formula & space group & case & functional & remark & result \\
\hline
BiS$_2$ & C2/m & substitutional I impurity at the S site (IS) (site 4 of 4), 1 in 24 & rVV10 & - & total magnetization of the cell 1 μ_B; largest atomic spin magnetic moment 0.477 μ_B \\
LaTaN$_2$O & P2$_1$/m & (010) facet, 5.8 Å film & r2SCAN & - & E$_{vac}$ − E$_{VBM}$ 4.32 eV \\
Al$_2$In$_2$SbTe$_3$ & Imm2 & - & PBEsol & - & volume per atom 26.4 Å³ per atom \\
Zn$_3$Mo$_2$O$_9$ & P2$_1$/m & - & r2SCAN+rVV10 & - & theoretical largest gap near E$_F$ 3.198 eV; theoretical HOMO-LUMO gap 3.198 eV \\
IrRh$_2$Pt & P4/mmm & (110) facet, 5.7 Å film & TM & doubtful: it includes the strain energy of another functional's geometry & surface energy σ 3.01 J/m2 \\
MgHfPt$_2$SbAs & Fdd2 & - & PET-OMAD-S (machine-learned potential) & - & formation energy from the elements -0.79 eV/atom \\
La$_3$PdGe$_3$ & Imm2 & - & HSE06 & - & density of electronic states g(E) within roughly 0.4 eV on either side of the Fermi level 0.562 states/eV per atom \\
Li$_2$TiN$_2$ & P$\bar{3}$m1 & (11$\bar{2}$0) facet, 6.1 Å film & rev-vdW-DF2 & doubtful: it includes the strain energy of another functional's geometry & surface energy σ 1.64 J/m2 \\